formula, system, functional, remark, initial-state Zn 1s core-level binding energy shift relative to the Zn average in the defect-free film [eV], "Zn 1s BE shift (initial state only, same atom, defective minus pristine) [eV]"
amorphous InGaZnO4, "Zn atom (bonded to 4 O; 3.65 Å from the defect) at an O vacancy (charge +2; the missing O was bonded to 1 In, 1 Ga and 1 Zn; nearest metals Zn at 2.3 Å, In at 2.6 Å, Ga at 2.7 Å, Zn at 3.2 Å and In at 3.4 Å)", r²SCAN, "not checked against measurements; a learned potential made the glass; without the cell's charged background, about 0.2 eV higher per unit of positive charge; with the core hole its sign may differ", 0.21, 0.14